[r2SCAN+rVV10] H-covered Si(001)-2×1, band of the Si-H stretch of SiH2 bonded to two Si (4 modes per cell) at the reacting site before the step H* + H* → H2(g) (with both atoms from the first of two neighbouring top atoms that aren't dimerised (SiH-H and SiH-H); each site atom also has an outer H), 2.4 nm² cell (remark: not checked against measurements; this method's intensities are noisy on Si and Ge, and weak ones by twofold or more): infrared intensity per cell for polarization perpendicular to the surface = 29 km/mol